aqueous cleavage of the Si-Si bond of SiH2(OH)-SiH2BH3⁻ (a cluster model of boron-doped silicon) by OH⁻, with 3 extra explicit water molecules and 1 M etchant, via an associative route
functional: DLPNO-CCSD(T)/CBS//B3LYP-D4 plus ωB97M-V/SMD solvation
remark: this method missed its lab check; continuum solvation is poor at so high a charge
Gibbs energy of the reactant complex relative to the separated reactants (25 °C): 2.9 kJ/mol
Gibbs energy of the first transition state relative to the separated reactants (Si-O forms and H transfer, 25 °C): 56.8 kJ/mol
Gibbs energy of the first intermediate relative to the separated reactants (adduct, 25 °C): 38.6 kJ/mol
Gibbs energy of the second transition state relative to the separated reactants (Si-Si breaks, 25 °C): 95.9 kJ/mol
Gibbs energy of the second intermediate relative to the separated reactants (with the bond broken and a new group on the center, 25 °C): 66.5 kJ/mol
Gibbs energy of the third transition state relative to the separated reactants (H transfer, 25 °C): 68.8 kJ/mol

unsupported (101) nanosheet comprising 4 cationic layers of orthorhombic Pca21-ZrO₂, polar axis ∥ c, H₂O adsorbed on both sides (3 per side per 37 Å² cell), the positive side losing 1 H⁺ per cell to the negative side
functional: r2SCAN+rVV10
remark: not checked against measurements
change from the bulk in the spacing between cation layers 1 and 2 (counted from the polarization's positive face): -10.3 %
change from the bulk in the spacing between cation layers 2 and 3 (counted from the polarization's positive face): 5.4 %
change from the bulk in the spacing between cation layers 3 and 4 (counted from the polarization's positive face): -3.9 %

B2 AgMg (#221), (111) surface orientation, in-plane transport direction orthogonal to [10-1], no grain boundaries, purely diffuse surface scattering
functional: r2SCAN + a Boltzmann size-effect model
remark: not checked against measurements; its bulk resistivity comes from a calculation that missed its lab check
thin-film resistivity at 295 K (5 nm thick): 14.2 μΩ cm
thin-film resistivity at 295 K (10 nm thick): 9.13 μΩ cm
thin-film resistivity at 295 K (20 nm thick): 6.37 μΩ cm

the aqueous oxidation of the Ge-Ge bond of GeH2(GeH3)-GeH3 (a cluster model of germanium) by H2SO5, 3 further explicit waters, etchant at 1 mol/L, its parts already together, one-step oxidation
functional: ωB97M-V/C-PCM//B3LYP-D4
remark: this method missed its lab check; probably too high, as this functional overestimates saddles with a long O-O bond
Gibbs energy of the transition state relative to the separated reactants (2 Ge-O bonds form, Ge-Ge breaks and O-O breaks, 25 °C): 163.7 kJ/mol

BF₃ adsorbed on the amorphous HfO₂ surface carrying 6.7 OH per square nanometre, molecular adsorption, coverage 0.84 nm⁻²
functional: r2SCAN+rVV10
remark: one small patch, and a learned potential made the glass; a bond of the surface opens
shortest bond from adsorbate F to surface Hf: 2.28 Å
shortest bond from adsorbate B to surface O: 1.43 Å
shortest hydrogen bond (O-H···F, from the surface's H to the acceptor): 1.70 Å
largest change in B-F bond length on adsorption: 0.174 Å

bare Mo(110) slab, tetrakis(tert-butoxo)hafnium adsorbed, in-plane cell area 1.54 nm², pressure of the gas 10 Pa
functional: transition-state theory on rev-vdW-DF2//r2SCAN+rVV10
remark: this method missed its lab check on desorption
log10 of the equilibrium fractional coverage by the intact molecule, ignoring reactions (250 °C): 0.0

gaseous ZrF4(NHMe2)⁻, doublet, anion of: (dimethylamine)tetrafluorozirconium
functional: ωB97X-D3(BJ)
remark: the ion is at best metastable
largest F-Zr-N angle: 163 degrees

amorphous indium gallium oxide with an atomic In:Ga ratio of 3:1, O atom (neighbours Ga at 1.85 Å (which has 4 O), In at 2.12 Å (4 O), In at 2.17 Å (6 O)), quenched sample no. 2, free of defects, convolved with a 1 eV broadening function, energies calibrated on the observed peak of ZnO
functional: LAK with a full core hole on r2SCAN geometries
remark: not checked against measurements; a learned potential made the glass
peak cross-section of the O K-edge absorption (1st of 3 peaks): 1.06 Mb
peak cross-section of the O K-edge absorption (2nd of 3 peaks): 0.89 Mb
peak cross-section of the O K-edge absorption (3rd of 3 peaks): 0.57 Mb

Si–O bond scission in SiF₃-OSiH₃, a molecular model of SiO₂, via acidic hydrolysis with H₃O⁺ in water, with 3 extra explicit water molecules and 1 M etchant, via an associative route
functional: ωB97M-V/C-PCM//B3LYP-D4
remark: this method missed its lab check; probably too high, as the hydronium must stay beside the bond
Gibbs energy barrier at 25 °C (largest rise from the reactants or any minimum reached first): 93.6 kJ/mol
log10 of the Eyring rate per bond in s⁻¹ (25 °C, 1 mol/L of etchant): -3.6

bare Ru(0001) slab, reaction [C4H7O2]* + Ru(EtCp)2 → EtCp* + [C4H7O2]Ru(EtCp)* (Ru(EtCp)2 = bis(ethylcyclopentadienyl)ruthenium) at a full inhibitor layer of butanoic acid (bound by nPrCOOH → C4H7O2* + ½ H2; 6.3 per nm²), 1.57 nm² periodic slab model
functional: optB88-vdW//r2SCAN+rVV10
remark: not checked against measurements; a structure isn't fully relaxed; a surface atom is drawn up, over an unknown barrier; from a constrained structure, not a true saddle; its electronic state is in doubt
transition-state energy (relative to the separated reactants): 10.50 eV
activation barrier (from the adsorbed state): 11.24 eV

gaseous MoO2Et⁻, singlet, rearranged, anion of: ethyldioxomolybdenum
functional: ωB97X-D3(BJ)
Hirshfeld charge on the Mo atom: 0.58 e
Hirshfeld charge on each O atom: -0.50 e

O interstitial in an amorphous In-Ga mixed oxide (In:Ga = 1:2 by moles of metal), at a site where it rests at charge 0 as a peroxide ion, with O bonded to Ga at 1.82 Å, and O bonded to Ga at 1.81 Å, Ga at 2.22 Å, Fermi level at the conduction band minimum, against ½O2
functional: r2SCAN
remark: a learned potential made the glass; not checked against measurements, and a related check on crystals missed; one site in one model; includes a lasting rearrangement of the glass
formation energy (charge -2): -1.55 eV

gas-phase dissociative ionization e⁻ + SbH2(SMe) → SbH(SMe) + H⁺ + 2 e⁻
functional: PBE0-D3(BJ)//ωB97X-D3(BJ)
remark: not checked against measurements
thermochemical threshold energy at 0 K: 16.19 eV

amorphous In-Zn oxide (In:Zn = 1:2), O atom (bonded to 2 In and 1 Zn; to 3 In and 1 Zn without the defect; 2.16 Å from the defect) at an O vacancy (charge +2; the missing O was bonded to 3 In and 2 Zn; nearest metals Zn at 2.2 Å, In at 2.4 Å, In at 2.4 Å, Zn at 2.4 Å and In at 2.6 Å)
functional: r2SCAN
remark: such values missed their lab check; a learned potential made the glass
quadrupole coupling C_Q of ¹⁷O: 4.36 MHz
field-gradient asymmetry η: 0.65

amorphous In-Ga oxide (In:Ga = 2:1), In atom (neighbours O at 2.12, 2.16, 2.20, 2.23 and 2.25 Å; nearest metal Ga at 3.04 Å; 2.1 Å from the defect) with the most spin in its sphere at an O vacancy (charge +1; the missing O was bonded to 1 In and 2 Ga; nearest metals Ga at 2.0 Å, In at 2.1 Å, Ga at 2.6 Å, Ga at 2.9 Å and In at 3.6 Å)
functional: r2SCAN
remark: a learned potential made the glass; the structure isn't a minimum in HSE06; it may ionize in a larger cell; this form is never the stable one in HSE06
net s spin on the atom (in its PAW sphere): 0.069 electrons
net p spin on the atom (in its PAW sphere): 0.040 electrons
net d spin on the atom (in its PAW sphere): 0.009 electrons

neighbouring Si_B + V_N pair in unsupported monolayer h-BN
functional: r2SCAN+rVV10
remark: such values missed their lab check
transition level above valence band (+2/+1): -1.59 eV
transition level relative to the vacuum level (+2/+1): -7.63 eV
transition level above valence band (+1/0): 0.62 eV
transition level relative to the vacuum level (+1/0): -5.42 eV
transition level above valence band (0/-1): 4.25 eV
transition level relative to the vacuum level (0/-1): -1.79 eV

amorphous gallium zinc oxide with an atomic Ga:Zn ratio of 5:1, Ga atom (neighbours O at 1.85, 1.86, 1.86 and 1.87 Å; nearest metal Ga at 3.11 Å; 1.67 Å from the defect) at an O vacancy (charge +1; the missing O was bonded to 2 Ga and 1 Zn; nearest metals Ga at 1.7 Å, Ga at 2.5 Å, Zn at 2.8 Å, Ga at 3.4 Å and Ga at 3.6 Å)
functional: HSE06 on r2SCAN geometries
remark: not checked against measurements; a learned potential made the glass; it may ionize in a larger cell; this method's Ga and In couplings were 30 to 70% too small in two measured radicals; the isotropic part lacks core polarization; this form is never the stable one in HSE06
isotropic ⁶⁹Ga hyperfine coupling: 240 MHz
principal ⁶⁹Ga hyperfine value (smallest in size): 235 MHz
principal ⁶⁹Ga hyperfine value (middle in size): 235 MHz
principal ⁶⁹Ga hyperfine value (largest in size): 251 MHz

gas-phase reaction H2O + SiCl(OSiH3)3 → HCl + Si(OH)(OSiH3)3, second reactant: a molecular model of a chloride; surface modeled: silica
functional: ωB97M-V//ωB97X-D3(BJ)
remark: not checked against measurements
activation enthalpy at 298 K (from separated reactants, singlet path): 63.4 kJ/mol

amorphous phase of In-Ga-Zn-O with 1:3:2 cation stoichiometry, Ga atom (with a share of the trapped electrons; neighbours O at 1.83, 1.88 and 1.95 Å; nearest metal Ga at 2.87 Å; 1.61 Å from the defect) at an O vacancy (charge 0; the missing O was bonded to 2 Ga and 1 Zn; nearest metals Ga at 1.6 Å, Ga at 1.7 Å, Zn at 1.8 Å, Ga at 3.7 Å and Zn at 3.9 Å)
functional: LAK on r2SCAN geometries
remark: such values missed their lab check; a learned potential made the glass
quadrupole coupling C_Q of ⁷¹Ga: 14.4 MHz
field-gradient asymmetry η: 0.75

fluorinated rutile SnO₂(110) (9.3 F/nm²), reaction Sn* + 4 F* + HCOOH(g) → Sn vacancy + SnF3(HCOO)(g) + HF(g) at a top Sn atom (originally bonded to 5 O and 1 F), in-plane supercell area: 1.29 nm2
functional: RPBE//r2SCAN+rVV10
remark: r2SCAN+rVV10 missed its lab check on which materials etch; sensitive to the slab's thickness
overall reaction energy per atom removed: 2.65 eV

amorphous gallium zinc oxide with an atomic Ga:Zn ratio of 1:2, O atom (bonded to 2 Ga and 2 Zn at 1.85 to 2.08 Å), sample 1, generated by quenching, no defect introduced
functional: HSE06 on r2SCAN geometries
remark: such values missed their lab check; a learned potential made the glass
quadrupole coupling C_Q of ¹⁷O: -4.09 MHz

layer of adsorbed CH₃O on Ni/Si-terminated NiSi(010) (lattice parameters b < a < c), periodic surface cell of 1.16 square nanometres
functional: r2SCAN+rVV10//rev-vdW-DF2
remark: not checked against measurements
mean formation energy per adsorbate (0.9 per nm², against CH4(g), H2O(g) and H2(g)): -0.25 eV
mean formation energy per adsorbate (1.7 per nm², against CH4(g), H2O(g) and H2(g)): -0.25 eV
mean formation energy per adsorbate (3.5 per nm², against CH4(g), H2O(g) and H2(g)): -0.27 eV
mean formation energy per adsorbate (5.2 per nm², against CH4(g), H2O(g) and H2(g)): -0.27 eV
mean formation energy per adsorbate (6.9 per nm², against CH4(g), H2O(g) and H2(g)): -0.22 eV

W(110) (clean surface), Si atom (in C5H16NSi2; bonded to N and 3 C) of reacted SiMe3(NHSiMe3) (split into C5H16NSi2 (on W) and CH3 (on W)), surface concentration Γ = 0.88 nm⁻²
functional: PBEsol ΔSCF on r2SCAN+rVV10 geometries
remark: its lab check passed, but had no case like this; other products may be lower
core-level Si 2p3/2 binding energy (from the Fermi level, calibrated to one measured line): 100.97 eV

gas-phase reaction MoOCl4 + Si(OH)(OSiH3)3 → MoO(OH)Cl3 + SiCl(OSiH3)3, second reactant: a molecular model of a lone silanol; surface modeled: silica
functional: ωB97X-D3(BJ)
Mo-Cl distance (reacting bond in the first reactant): 2.27 Å
Mo-Cl Mayer bond order (reacting bond in the first reactant): 1.09
Hirshfeld charge on the Mo in the first reactant: 0.82 e
Si-O distance (reacting bond in the second reactant): 1.63 Å
Si-O Mayer bond order (reacting bond in the second reactant): 1.34
Hirshfeld charge on the Si at the reaction site in the second reactant: 0.61 e

O vacancy with added N near the amorphous SiO₂/amorphous InGaZnO₄ interface, 1.6 Å deep in a-SiO₂, measured from interface 1
functional: TASK
remark: one site in one model; the same calculation in HSE06 missed its lab check
transition level above valence band of amorphous InGaZnO4 (0/-1): 1.03 eV

Cl₂ on clean C54-TiSi₂(001), coverage 0.64 per nm², reacted: split into 2 × Cl (on Ti), 1 Cl-Cl bond opened
functional: r2SCAN+rVV10
remark: the thin slab distorts; the surface is metastable, as it has a lower form
nonlocal dispersion term of the adsorption energy: -0.21 eV

hexagonal InAuLa (#189), after r2SCAN structural relaxation
functional: LAK
mean Fermi velocity: 4.42 ×10⁵ m/s

clean (110) surface of RuAl, N atom (bonded to 2 Ru and Al of the surface) of reacted NF3 (split into N (on Al and Ru) and 3 × F (on Al and Ru)), surface concentration Γ = 1.00 nm⁻²
functional: RPBE ΔSCF on r2SCAN+rVV10 geometries
remark: its lab check passed, but had no case like this; other products may be lower
core-level N 1s binding energy (from the Fermi level, calibrated to one measured line): 397.05 eV

cubic TiC (#225), Ni diffusing by the vacancy mechanism, occupying the C lattice site, associated with a missing C atom
functional: optB86b-vdW on r2SCAN geometries
remark: not checked against measurements; activation energies built on it missed their lab check
migration barrier (in all three dimensions): 2.23 eV
top of the highest hop in which the guest moves (above the lowest guest-vacancy pair): 0.34 eV

gaseous 4-methylamino-3-penten-2-one (Hacnac), C atom (bonded to H and 2 C), free gas-phase molecule
functional: PBEsol ΔSCF on r2SCAN+rVV10 geometries
core-level C 1s binding energy (from the vacuum level, calibrated to one measured line): 289.44 eV
core-level C 1s binding-energy shift (relative to C bonded to 4 H in gaseous CH4): -1.40 eV

cubic CoSi (#198), free-standing (100) slab, 1.1 nm thick,, at 300 K, transport along the less conducting in-plane <100> axis, 20 atomic layers thick, two Co/Si surfaces each cut 1.32 Å above the adjacent Co/Si layer
functional: r2SCAN
remark: not checked against measurements; magnetic here, unlike the bulk, perhaps spuriously; functionals differ widely on its moments
ballistic conductance per width: 1.67 G₀/nm
ballistic conductance per cross-sectional area: 0.118 ×10¹⁵ S/m²
ratio to the bulk's ballistic conductance per area: 1.80
ratio to the bulk's conductivity (at the same constant relaxation time): 1.29
share of the ballistic conductance in the majority spin channel: 75 %

amorphous phase of InGaZnO₄ (3 K/ps quench), O atom (bonded to 1 In, 1 Ga and 2 Zn; 2.90 Å from the defect) at interstitial H (charge -1; as a hydroxyl; nearest metals Ga at 2.4 Å, Ga at 2.5 Å, Zn at 2.5 Å, Ga at 2.6 Å and In at 2.7 Å)
functional: r2SCAN
remark: not checked against measurements; a learned potential made the glass; metals trap two of the electrons, and in HSE06 such forms are almost never as stable as charge +1; includes a lasting rearrangement of the glass; without the cell's charged background, about 0.2 eV higher per unit of positive charge; with the core hole its sign may differ
initial-state O 1s binding-energy shift (relative to its element's mean in the defect-free film): 0.28 eV
initial-state O 1s binding-energy shift (relative to the same atom without the defect): -0.10 eV